When interstitial H near the interface of amorphous ZrO2 on amorphous Al2O3 (0.3 Å into the amorphous Al2O3 from interface 2, bonded to 1 O at charge +1, bonded to 2 Zr at charge -1, Fermi level at the VBM of amorphous ZrO2, against H2 molecules) is calculated with HSE06 (remark: one site in one model; not checked against measurements), the defect formation energy E_f for q = -1 is 4.16 eV. When CH2CCHC adsorbed on θ-CuAl2(101) (Al/Cu-terminated) is calculated with r²SCAN+rVV10//rev-vdW-DF2 (remark: the same calculation in rev-vdW-DF2 missed its lab check), the E_form using CH4 gas and H2 gas as references is 6.03 eV.